Computed values

Within r2SCAN, the recoil ejection of N from the surface of initially bare Cu(110), then modified (added N: 2.8 per nm²) (kick along the outward normal to the N atom, which has 4 N-Cu bonds to the surface and lies 0.02 Å below the highest atom, 0.72 nm² cell at 0 K) is found to have a mean length of its N–Cu bonds with the surface prior to the kick of 1.86 Å, a Bader partial charge on the recoil nitrogen atom before it is kicked of -1.07 e and a mean partial charge from Bader analysis on the copper attached to it before momentum transfer of 0.36 e.